DFT results

compound & space group & system & theory & result \\
\hline
Ba$_{2}$Ca$_{2}$As$_{2}$O & I4/mmm & - & r²SCAN+rVV10 & density 4.65 g/cm³; energy above competing phases -70 meV/atom; cohesive energy 4.55 eV/atom \\
K2BeSnTe4 & I-42m & no spin & r²SCAN & density 4.54 g/cm³ \\
BaSrSn$_{2}$N$_{4}$ & I$\bar{4}$ & - & r²SCAN & density 6.04 g/cm³; energy above competing phases 58 meV/atom; cohesive energy 4.14 eV/atom \\
LuPt4Al & I4/mmm & - & r²SCAN & density 17.11 g/cm³; cohesive energy 6.26 eV/atom; states at Fermi level 0.244 per eV per atom \\
Ta$_{4}$Pt$_{5}$Si$_{4}$ & I4/m & - & GGA-PBE & density 14.94 g/cm³; energy above competing phases 88 meV/atom; cohesive energy 6.66 eV/atom; states at Fermi level 0.58 per eV per atom \\
CsRb$_{4}$AuSn$_{4}$ & I$\bar{4}$ & - & r²SCAN & density 4.23 g/cm³; energy above competing phases 28 meV/atom; cohesive energy 2.34 eV/atom \\
Na$_{2}$S$_{3}$ & Cmc2$_{1}$ & - & r²SCAN+rVV10 & density 2.27 g/cm³; energy above competing phases 23 meV/atom; cohesive energy 3.11 eV/atom \\
Na2Cu6S5 & I-4m2 & - & r²SCAN & density 4.61 g/cm³; energy above competing phases 63 meV/atom; cohesive energy 3.59 eV/atom; states at Fermi level 0.51 per eV per atom \\
Cs$_{2}$PdF$_{5}$ & P4/mmm & - & r²SCAN & density 4.41 g/cm³; energy above competing phases -8 meV/atom; cohesive energy 3.61 eV/atom \\
AgAuF$_{9}$ & Cm & - & GGA-PBE & density 3.87 g/cm³; energy above competing phases 10 meV/atom; cohesive energy 2.27 eV/atom; states at Fermi level 0.83 per eV per atom \\
EuSb3O8 & C2 & - & r²SCAN & density 7.02 g/cm³; energy above competing phases 23 meV/atom; cohesive energy 4.60 eV/atom; states at Fermi level 0.40 per eV per atom \\
3R-MoSeS & R3m & - & r²SCAN+rVV10 & density 5.96 g/cm³; energy above competing phases 7 meV/atom; cohesive energy 4.79 eV/atom \\
KAlCr2O8 & P-3m1 & - & r²SCAN & density 2.84 g/cm³; energy above competing phases -36 meV/atom; cohesive energy 5.07 eV/atom \\
BeCdSi$_{2}$P$_{4}$ & I$\bar{4}$2m & - & GGA-PBE & density 3.29 g/cm³; cohesive energy 3.68 eV/atom \\
anti-K2NiF4-type Ba$_{4}$As$_{2}$O & - & - & GGA-PBE & density 5.09 g/cm³; energy above competing phases 5 meV/atom; cohesive energy 3.90 eV/atom \\
Ba$_{2}$HgO & Cmme & - & GGA-PBE & density 5.52 g/cm³; cohesive energy 3.25 eV/atom; states at Fermi level 0.61 per eV per atom \\
K$_{6}$LaSb$_{3}$ & Cmc2$_{1}$ & - & r²SCAN+rVV10 & density 2.97 g/cm³; energy above competing phases 91 meV/atom; cohesive energy 2.47 eV/atom \\
Ta$_{2}$W$_{3}$C$_{4}$ & P6$_{3}$/mmc & - & r²SCAN & density 15.57 g/cm³; energy above competing phases 109 meV/atom; cohesive energy 8.08 eV/atom; states at Fermi level 0.28 per eV per atom \\
TiTaP & P-62m & - & r²SCAN & density 9.42 g/cm³; energy above competing phases 131 meV/atom; cohesive energy 6.22 eV/atom; states at Fermi level 0.98 per eV per atom \\
RbFe2Cl6 & P312 & - & r²SCAN+U & density 2.64 g/cm³ \\
FeV2SbO8 & Imm2 & - & r²SCAN+U & density 5.40 g/cm³; energy above competing phases 13 meV/atom \\
Ba2AgO2Cl & P63/mmc & - & r²SCAN+rVV10 & density 4.86 g/cm³; energy above competing phases 29 meV/atom; cohesive energy 4.71 eV/atom \\
HfNb$_{2}$O$_{7}$ & P6$_{3}$/mmc & - & GGA-PBE & density 3.46 g/cm³; energy above competing phases 10 meV/atom; cohesive energy 7.12 eV/atom \\
Gd2BrCl3 & P3m1 & - & r²SCAN & density 4.88 g/cm³; energy above competing phases 3 meV/atom; cohesive energy 4.47 eV/atom \\